First-principles data

DFT-r2SCAN run on substitutional W on the Co site at the coincidence-site interface of Si-terminated CoSi2(111) and elemental Ru(0001), most stable site, one solute atom per 0.86 nm², matched at 7:13 surface cells, rotated by 5.2°, Ru strained by 2% and 2% (remark: an idealized interface, with no sites tried inside the Ru) finished: shortest W-Si distance from the solute = 2.55 Å, shortest W-Ru distance from the solute = 2.78 Å, Bader charge of the W solute = 0.30 e, Voronoi volume of the W solute = 14.5 Å³